DFT results

Within r²SCAN+rVV10, Ag₂SbCl₈ [#12] is found to have a volume per atom of 26.1 Å³ per atom.
InSb₃Se₆ [#11] was studied in r²SCAN+rVV10, where its volume per atom equals 27.6 Å³ per atom.
Y₁₂Co₆Ni [#204] was studied in DFT-r2SCAN, where its volume per atom equals 23.5 Å³ per atom.
Ba14SrCa [P4/mmm] was studied in DFT-r2SCAN, where its volume per atom equals 65.4 Å³ per atom.